Crystal & Symmetry & Case & Theory & Result \\
\hline
CdPb3S3Se & R3m, no. 160 & - & r2SCAN meta-GGA & V/N 25.6 Å^3/atom \\
Mo2Si & P-31m, no. 162 & +1.5% isotropic strain within the (0001) plane & r2SCAN meta-GGA & electronic density of states near the Fermi level (within about 0.2 eV) 0.432 states/eV per atom; strain-induced change in total energy 4.054 meV atom⁻¹; avg. in-plane stress (+ = tension) 2.582 GPa \\